Task: estimate the HSE06@PBE result for a (010) film of K2Au2GeSe4 (thickness ≈ 10 Å, indices referred to the ordered cell, Te substituted for the outermost Se).
Answer: computed electronic band gap 2.0 eV